Rb2Au2I3Cl3 (P1); DFT (PBEsol); RbAuI3–RbAuCl3 mixing energy (C2/m endmembers as reference) 4.842 meV/atom; hole effective mass (harmonic mean over directions) 0.194 mₑ